Simulation summary

## In3AsSSe2 [Pmn21], Sb substituting for As, 1 in 4
PBEsol results
substitution energy E_sub: 0.51 eV

## Sc2CuSe [P21/m], N substituting for Se, 1 in 8
HSE06 results
substitution energy E_sub: 0.52 eV

## cubic V3Co [#223], lead dopant on a vanadium site, 1 of 24 replaced
PBEsol results
substitution energy E_sub: 2.26 eV

## A15 V3Au, lutetium dopant on a gold site, 1 of 8 replaced
r2SCAN+D3(BJ) results
substitution energy E_sub: 2.28 eV

## TiTa2Mo6 [P-31m], Cr substituting for Mo, 1 in 18
HSE06 results
substitution energy E_sub: 1.58 eV

## trigonal SrAuSi [#164], calcium dopant on a strontium site, 1 of 18 replaced
r²SCAN results
substitution energy E_sub: 0.09 eV

## BaIrO5 [P-1], Ru substituting for Ir, 1 in 4
vdW-DF2 results
remark: doubtful: it includes the strain energy of another functional's geometry
substitution energy E_sub: -1.27 eV

## wolframite-type InVO4 [P2/c], Hg substituting for In, 1 in 4
PBEsol results
substitution energy E_sub: 4.46 eV

## hexagonal Fe5Ge3 [#193], cobalt dopant on an iron site (8-fold site), 1 of 20 replaced
r²SCAN results
substitution energy E_sub: -0.05 eV

## cubic WAl12 [#204], strontium dopant on a tungsten site, 1 of 4 replaced
r²SCAN results
substitution energy E_sub: 4.87 eV

## orthorhombic Cu3VSe2Te2 [#35], phosphorus dopant on a tellurium site, 1 of 8 replaced
vdW-DF2 results
remark: doubtful: it includes the strain energy of another functional's geometry
substitution energy E_sub: 0.43 eV

## rhombohedral TiNb3Co7Cu [#160], silver dopant on a copper site, 1 of 4 replaced
HSE06 results
substitution energy E_sub: 1.33 eV